Computed values

HSE06 on r²SCAN geometries predicts that F-doped β-Ga2O3 (C2/m, 2.78% of O sites substituted, 1.6×10²¹ cm⁻³) (periodic array of neutral dopants, site beside 3 Ga (1 of them tetrahedral), at the undoped r2SCAN lattice, site symmetry m, no spin-orbit coupling) (remark: this method missed its lab check; another form is close in energy, and other methods may prefer it) has an absorption-edge blueshift of the pristine host in the rigid-band approximation (RBA) at equivalent electron doping of 1.395 eV, an optical mass for the same number of electrons added to the frozen bands of the undoped host of 0.466 m_0 and an unscreened plasma energy of the undoped host in the rigid-band approximation at the same electron concentration of 2.17 eV.
TASK on r²SCAN geometries gives heavily thallium-doped germanium (Fd-3m, 3.12% of sites substituted, 1.4×10²¹ cm⁻³) (periodic array of neutral dopants, at the undoped r2SCAN lattice, no spin-orbit coupling, conduction band edge taken at L) (remark: the same calculation in HSE06 missed its lab check) an optical band gap widening of 0.742 eV, a hole optical effective mass of 0.297 m_0 and an unscreened plasma frequency of 2.52 eV.
TASK on r²SCAN geometries gives GaAs:Se (F-43m, [Se] = 1.4×10²¹ cm⁻³, 6.25% of the As sublattice) (periodic array of neutral dopants, at the undoped r2SCAN lattice, no spin-orbit coupling) (remark: the same calculation in HSE06 missed its lab check) an absorption-edge blueshift of the pristine host in the rigid-band approximation (RBA) at equivalent electron doping of 0.910 eV, an optical mass for the same number of electrons added to the frozen bands of the undoped host of 0.239 m_0 and an unscreened plasma energy of the undoped host in the rigid-band approximation at the same electron concentration of 2.82 eV.
r2SCAN predicts that heavily doped InAs (F-43m) with 3.12% substitution of In by Cd ([Cd] = 5.6×10²⁰ cm⁻³) (periodic array of neutral dopants, at the undoped r2SCAN+rVV10 lattice, no spin-orbit coupling) (remark: the same calculation in HSE06 missed its lab check) has an optical band gap widening of 0.390 eV, a hole optical effective mass of 0.477 m_0 and an unscreened plasma frequency of 1.27 eV.
HSE06 on r²SCAN geometries gives InAs:Mg (F-43m, [Mg] = 1.1×10²¹ cm⁻³, 6.25% of the In sublattice) (periodic array of neutral dopants, at the undoped r2SCAN+rVV10 lattice, no spin-orbit coupling) (remark: this method missed its lab check) an optical band gap widening of 0.705 eV, a hole optical effective mass of 0.498 m_0 and an unscreened plasma frequency of 1.75 eV.
HSE06 on r²SCAN geometries predicts that heavily doped InP (F-43m) with 3.7% substitution of P by C ([C] = 7.3×10²⁰ cm⁻³) (periodic array of neutral dopants, at the undoped r2SCAN+rVV10 lattice, no spin-orbit coupling) (remark: this method missed its lab check) has an optical band gap widening of 0.219 eV, a hole optical effective mass of 0.506 m_0 and an unscreened plasma frequency of 1.41 eV.
HSE06 on r²SCAN geometries predicts that InGaZnO4 (R3m) containing 1.4×10²¹ cm⁻³ of F_O defects (2.78% of O sites) (crystal with Ga and Zn in separate layers, periodic array of neutral dopants, site beside 1 Ga and 3 Zn, at the undoped r2SCAN lattice, site symmetry m, no spin-orbit coupling) (remark: this method missed its lab check; another form is close in energy, and other methods may prefer it) has an absorption-edge blueshift of the pristine host in the rigid-band approximation (RBA) at equivalent electron doping of 1.341 eV, an optical mass for the same number of electrons added to the frozen bands of the undoped host of 0.455 m_0 and an unscreened plasma energy of the undoped host in the rigid-band approximation at the same electron concentration of 2.03 eV.
r2SCAN predicts that heavily doped InAs (F-43m) with 1.56% substitution of As by Si ([Si] = 2.8×10²⁰ cm⁻³) (periodic array of neutral dopants, at the undoped r2SCAN+rVV10 lattice, no spin-orbit coupling) (remark: the same calculation in HSE06 missed its lab check) has an optical band gap widening of 0.234 eV, a hole optical effective mass of 0.483 m_0 and an unscreened plasma frequency of 0.890 eV.
LAK on r²SCAN geometries predicts that heavily doped InAs (F-43m) with 1.56% substitution of As by S ([S] = 2.8×10²⁰ cm⁻³) (periodic array of neutral dopants, at the undoped r2SCAN+rVV10 lattice, no spin-orbit coupling) (remark: the same calculation in HSE06 missed its lab check) has an absorption-edge blueshift of the pristine host in the rigid-band approximation (RBA) at equivalent electron doping of 1.153 eV, an optical mass for the same number of electrons added to the frozen bands of the undoped host of 0.242 m_0 and an unscreened plasma energy of the undoped host in the rigid-band approximation at the same electron concentration of 1.26 eV.
LAK on r²SCAN geometries predicts that InP:Se (F-43m, [Se] = 1.2×10²¹ cm⁻³, 6.25% of the P sublattice) (periodic array of neutral dopants, at the undoped r2SCAN+rVV10 lattice, no spin-orbit coupling) (remark: the same calculation in HSE06 missed its lab check; the sampled k-points may miss some valleys) has a blue shift of the absorption edge of the undoped host at the same electron concentration in jellium of 0.997 eV, an electron optical effective mass (undoped host, same electron concentration, jellium background) of 0.326 m_0 and an unscreened plasma frequency of the undoped host with the same number of electrons in a jellium background of 2.28 eV.
HSE06 on r²SCAN geometries gives InGaZnO4 (R3m) containing 3.1×10²¹ cm⁻³ of Al_Zn defects (25% of Zn sites) (crystal with Ga and Zn in separate layers, periodic array of neutral dopants, at the undoped r2SCAN lattice, no spin-orbit coupling) (remark: this method missed its lab check) an absorption-edge blueshift of the pristine host in the rigid-band approximation (RBA) at equivalent electron doping of 2.012 eV, an optical mass for the same number of electrons added to the frozen bands of the undoped host of 0.637 m_0 and an unscreened plasma energy of the undoped host in the rigid-band approximation at the same electron concentration of 2.58 eV.
LAK on r²SCAN geometries predicts that GaAs (F-43m) with Si on 3.7% of the Ga sites (8.1×10²⁰ cm⁻³) (periodic array of neutral dopants, at the undoped r2SCAN lattice, no spin-orbit coupling) (remark: the same calculation in HSE06 missed its lab check; the sampled k-points may miss some valleys) has a blue shift of the absorption edge of the undoped host at the same electron concentration in jellium of 0.651 eV, an electron optical effective mass (undoped host, same electron concentration, jellium background) of 0.217 m_0 and an unscreened plasma frequency of the undoped host with the same number of electrons in a jellium background of 2.27 eV.
HSE06 on r²SCAN geometries predicts that InP:Ge (F-43m, [Ge] = 1.2×10²¹ cm⁻³, 6.25% of the P sublattice) (periodic array of neutral dopants, at the undoped r2SCAN+rVV10 lattice, no spin-orbit coupling) (remark: this method missed its lab check) has an optical band gap widening of 0.308 eV.
TASK on r²SCAN geometries gives In2O3 (Ia-3) with Ge on 3.12% of the In sites (9.5×10²⁰ cm⁻³) (periodic array of neutral dopants, site beside 6 O, at the undoped r2SCAN lattice, site symmetry -3, no spin-orbit coupling) (remark: the same calculation in HSE06 missed its lab check; another form is close in energy, and other methods may prefer it) an absorption-edge blueshift of the pristine host in the rigid-band approximation (RBA) at equivalent electron doping of 1.128 eV, an optical mass for the same number of electrons added to the frozen bands of the undoped host of 0.397 m_0 and an unscreened plasma energy of the undoped host in the rigid-band approximation at the same electron concentration of 1.82 eV.
LAK on r²SCAN geometries gives β-Ga2O3 (C2/m) with H on 1.67% of the O sites (9.5×10²⁰ cm⁻³) (periodic array of neutral dopants, site beside 3 Ga (1 of them tetrahedral), at the undoped r2SCAN lattice, site symmetry m, no spin-orbit coupling) (remark: the same calculation in HSE06 missed its lab check; another form is close in energy, and other methods may prefer it) an absorption-edge blueshift of the pristine host in the rigid-band approximation (RBA) at equivalent electron doping of 1.027 eV, an optical mass for the same number of electrons added to the frozen bands of the undoped host of 0.427 m_0 and an unscreened plasma energy of the undoped host in the rigid-band approximation at the same electron concentration of 1.75 eV.
TASK on r²SCAN geometries predicts that Mg-substituted GaN (P63mc, Ga-site dopant fraction 2.08%, dopant density 9.2×10²⁰ cm⁻³) (periodic array of neutral dopants, at the undoped r2SCAN lattice, no spin-orbit coupling) (remark: the same calculation in HSE06 missed its lab check) has an optical band gap widening of 0.258 eV, a hole optical effective mass of 1.51 m_0 and an unscreened plasma frequency of 0.913 eV.
r2SCAN gives heavily doped InP (F-43m) with 3.7% substitution of In by Si ([Si] = 7.3×10²⁰ cm⁻³) (periodic array of neutral dopants, at the undoped r2SCAN+rVV10 lattice, no spin-orbit coupling) (remark: the same calculation in HSE06 missed its lab check) an absorption-edge blueshift of the pristine host in the rigid-band approximation (RBA) at equivalent electron doping of 1.036 eV, an optical mass for the same number of electrons added to the frozen bands of the undoped host of 0.276 m_0 and an unscreened plasma energy of the undoped host in the rigid-band approximation at the same electron concentration of 1.90 eV.
r2SCAN gives InAs:S (F-43m, [S] = 1.1×10²¹ cm⁻³, 6.25% of the As sublattice) (periodic array of neutral dopants, at the undoped r2SCAN+rVV10 lattice, no spin-orbit coupling) (remark: the same calculation in HSE06 missed its lab check; the sampled k-points may miss some valleys) a blue shift of the absorption edge of the undoped host at the same electron concentration in jellium of 1.555 eV, an electron optical effective mass (undoped host, same electron concentration, jellium background) of 0.256 m_0 and an unscreened plasma frequency of the undoped host with the same number of electrons in a jellium background of 2.45 eV.
r2SCAN predicts that InAs:Si (F-43m, [Si] = 1.1×10²¹ cm⁻³, 6.25% of the As sublattice) (periodic array of neutral dopants, at the undoped r2SCAN+rVV10 lattice, no spin-orbit coupling) (remark: the same calculation in HSE06 missed its lab check) has an optical band gap widening of 0.565 eV, a hole optical effective mass of 0.484 m_0 and an unscreened plasma frequency of 1.78 eV.
LAK on r²SCAN geometries gives Zn-substituted GaN (P63mc, Ga-site dopant fraction 1.39%, dopant density 6.1×10²⁰ cm⁻³) (periodic array of neutral dopants, at the undoped r2SCAN lattice, no spin-orbit coupling) (remark: the same calculation in HSE06 missed its lab check) a Burstein–Moss shift of the undoped host at the same hole concentration in the rigid-band approximation of 0.170 eV, an optical effective mass of the undoped host at the same hole concentration in the rigid-band approximation of 1.49 m_0 and a bare plasma energy for the same number of holes in the rigid bands of the undoped host of 0.751 eV.
HSE06 on r²SCAN geometries predicts that heavily antimony-doped germanium (Fd-3m, 3.12% of sites substituted, 1.4×10²¹ cm⁻³) (periodic array of neutral dopants, at the undoped r2SCAN lattice, no spin-orbit coupling, conduction band edge taken at L) (remark: this method missed its lab check; the sampled k-points may miss some valleys) has a blue shift of the absorption edge of the undoped host at the same electron concentration in jellium of 0.553 eV, an electron optical effective mass (undoped host, same electron concentration, jellium background) of 0.201 m_0 and an unscreened plasma frequency of the undoped host with the same number of electrons in a jellium background of 3.07 eV.
TASK on r²SCAN geometries predicts that Ge (Fd-3m) with In on 0.463% of the Ge sites (2.0×10²⁰ cm⁻³) (periodic array of neutral dopants, at the undoped r2SCAN lattice, no spin-orbit coupling, conduction band edge taken at L) (remark: the same calculation in HSE06 missed its lab check) has an optical band gap widening of 0.297 eV, a hole optical effective mass of 0.243 m_0 and an unscreened plasma frequency of 1.07 eV.
LAK on r²SCAN geometries gives InGaZnO4 (R3m) containing 3.1×10²¹ cm⁻³ of Ti_Ga defects (25% of Ga sites) (crystal with Ga and Zn in separate layers, periodic array of neutral dopants, at the undoped r2SCAN lattice, no spin-orbit coupling) (remark: the same calculation in HSE06 missed its lab check; dopant states pin the Fermi level, so the carrier count is an estimate) an absorption-edge blueshift of the pristine host in the rigid-band approximation (RBA) at equivalent electron doping of 1.551 eV, an optical mass for the same number of electrons added to the frozen bands of the undoped host of 0.552 m_0 and an unscreened plasma energy of the undoped host in the rigid-band approximation at the same electron concentration of 2.16 eV.
r2SCAN gives Mg-substituted GaN (P63mc, Ga-site dopant fraction 1.39%, dopant density 6.1×10²⁰ cm⁻³) (periodic array of neutral dopants, at the undoped r2SCAN lattice, no spin-orbit coupling) (remark: the same calculation in HSE06 missed its lab check) an optical band gap widening of 0.163 eV, a hole optical effective mass of 1.59 m_0 and an unscreened plasma frequency of 0.727 eV.
TASK on r²SCAN geometries predicts that Ge-substituted GaN (P63mc, Ga-site dopant fraction 1.39%, dopant density 6.1×10²⁰ cm⁻³) (periodic array of neutral dopants, at the undoped r2SCAN lattice, no spin-orbit coupling) (remark: the same calculation in HSE06 missed its lab check) has an absorption-edge blueshift of the pristine host in the rigid-band approximation (RBA) at equivalent electron doping of 1.070 eV, an optical mass for the same number of electrons added to the frozen bands of the undoped host of 0.363 m_0 and an unscreened plasma energy of the undoped host in the rigid-band approximation at the same electron concentration of 1.52 eV.
TASK on r²SCAN geometries gives heavily doped InP (F-43m) with 3.7% substitution of In by Be ([Be] = 7.3×10²⁰ cm⁻³) (periodic array of neutral dopants, at the undoped r2SCAN+rVV10 lattice, no spin-orbit coupling) (remark: the same calculation in HSE06 missed its lab check) an optical band gap widening of 0.366 eV, a hole optical effective mass of 0.514 m_0 and an unscreened plasma frequency of 1.40 eV.
r2SCAN predicts that heavily doped InP (F-43m) with 1.56% substitution of P by Te ([Te] = 3.1×10²⁰ cm⁻³) (periodic array of neutral dopants, at the undoped r2SCAN+rVV10 lattice, no spin-orbit coupling) (remark: the same calculation in HSE06 missed its lab check; the sampled k-points may miss some valleys) has a blue shift of the absorption edge of the undoped host at the same electron concentration in jellium of 0.887 eV, an electron optical effective mass (undoped host, same electron concentration, jellium background) of 0.258 m_0 and an unscreened plasma frequency of the undoped host with the same number of electrons in a jellium background of 1.28 eV.
TASK on r²SCAN geometries gives β-Ga2O3 (C2/m) with Zr on 8.33% of the Ga sites (3.2×10²¹ cm⁻³) (periodic array of neutral dopants, site beside 6 O, at the undoped r2SCAN lattice, no spin-orbit coupling) (remark: the same calculation in HSE06 missed its lab check; dopant states pin the Fermi level, so the carrier count is an estimate) an absorption-edge blueshift of the pristine host in the rigid-band approximation (RBA) at equivalent electron doping of 1.652 eV, an optical mass for the same number of electrons added to the frozen bands of the undoped host of 0.561 m_0 and an unscreened plasma energy of the undoped host in the rigid-band approximation at the same electron concentration of 2.51 eV.
r2SCAN predicts that heavily doped InP (F-43m) with 3.12% substitution of P by Te ([Te] = 6.1×10²⁰ cm⁻³) (periodic array of neutral dopants, at the undoped r2SCAN+rVV10 lattice, no spin-orbit coupling) (remark: the same calculation in HSE06 missed its lab check) has an absorption-edge blueshift of the pristine host in the rigid-band approximation (RBA) at equivalent electron doping of 0.995 eV, an optical mass for the same number of electrons added to the frozen bands of the undoped host of 0.271 m_0 and an unscreened plasma energy of the undoped host in the rigid-band approximation at the same electron concentration of 1.77 eV.
LAK on r²SCAN geometries gives InGaZnO4 (R3m) containing 3.1×10²¹ cm⁻³ of Si_Zn defects (25% of Zn sites) (crystal with Ga and Zn in separate layers, periodic array of neutral dopants, at the undoped r2SCAN lattice, no spin-orbit coupling) (remark: the same calculation in HSE06 missed its lab check) an absorption-edge blueshift of the pristine host in the rigid-band approximation (RBA) at equivalent electron doping of 2.670 eV, an optical mass for the same number of electrons added to the frozen bands of the undoped host of 0.780 m_0 and an unscreened plasma energy of the undoped host in the rigid-band approximation at the same electron concentration of 3.29 eV.
r2SCAN gives ZnO (P63mc) with Br on 6.25% of the O sites (2.6×10²¹ cm⁻³) (periodic array of neutral dopants, at the undoped r2SCAN lattice, no spin-orbit coupling) (remark: the same calculation in HSE06 missed its lab check) an absorption-edge blueshift of the pristine host in the rigid-band approximation (RBA) at equivalent electron doping of 1.998 eV, an optical mass for the same number of electrons added to the frozen bands of the undoped host of 0.584 m_0 and an unscreened plasma energy of the undoped host in the rigid-band approximation at the same electron concentration of 2.50 eV.
r2SCAN predicts that heavily doped InP (F-43m) with 3.12% substitution of P by S ([S] = 6.1×10²⁰ cm⁻³) (periodic array of neutral dopants, at the undoped r2SCAN+rVV10 lattice, no spin-orbit coupling) (remark: the same calculation in HSE06 missed its lab check; the sampled k-points may miss some valleys) has a blue shift of the absorption edge of the undoped host at the same electron concentration in jellium of 0.985 eV, an electron optical effective mass (undoped host, same electron concentration, jellium background) of 0.270 m_0 and an unscreened plasma frequency of the undoped host with the same number of electrons in a jellium background of 1.77 eV.